Simulation summary

v2-sregTM run on MoSi2-type Ti2Pd, uniaxially strained by +1.5% along [001] finished: density of states within about 0.2 eV of the Fermi energy = 0.662 states/eV per atom, average Fermi velocity = 4.039 10⁵ m/s
r2SCAN run on Cs3ScF6 (Fm-3m) finished: onset energy of strong light absorption (abs. coeff. 10/μm) = 8.014 eV, R at 589 nm = 4.376 %, index of refraction n for 589 nm light = 1.529, 589 nm extinction coefficient = 0.000, index of refraction n for 193 nm light = 1.698, 193 nm extinction coefficient = 0.000
r2SCAN+D3(BJ) run on SnMo3S2Se4Te2 (P3m1) finished: density of states within about 0.4 eV of the Fermi energy = 0.201 states/eV per atom
LDA+U run on BiCrCl6 (C2), 120° spiral spin structure finished: maximum atom-resolved spin moment = 2.890 μ_B, relative energy (ferromagnetic start = 0) = -0.014 meV per Cr atom